Calculated properties

With PBEsol, we obtain for MoSSe (space group No. 62) a formation energy of -0.46 eV/atom.
Calculations on Pt4SiGe3 (space group Cm) with SCAN (remark: doubtful: it includes the strain energy of another functional's geometry) yield a formation energy of -0.44 eV/atom.
With PBEsol, we obtain for CsCd₂BO₃BrCl (space group No. 146) a formation energy of -1.68 eV/atom.
With r2SCAN, we obtain for Cr₂Ni₃AuPd₂ (space group No. 69) a formation energy of 0.03 eV/atom.
Calculations on ScRuNiGa (space group No. 216) with r2SCAN yield a formation energy of -0.57 eV/atom.
With r2SCAN, we obtain for Ag₂MgI₄ (space group No. 111) a formation energy of -0.82 eV/atom.
Calculations on Cu2ZnSiS2Se2 (space group Fmm2) with r2SCAN yield a formation energy of -0.58 eV/atom.
Calculations on Sr2Ag6AlGa3 (space group P-6m2) with vdW-DF-cx yield a formation energy of -0.27 eV/atom.